First-principles data

## orthorhombic HfNbPt14 (Cmmm, no. 65)
vdW-DF2 results
remark: doubtful: it includes the strain energy of another functional's geometry
ΔE_mix vs. I4/mmm HfPt7 and I4/mmm NbPt7: -0.182 meV atom⁻¹